First-principles data

When Tl2TeCl4IBr (I4) is calculated with PET-OMat-S (machine-learned potential), the heat of formation is -0.9 eV atom⁻¹.
When Ag5Al7Sr (Imm2, no. 44) is calculated with PET-MAD-S 1.6 (machine-learned potential), the heat of formation is -0.2 eV atom⁻¹.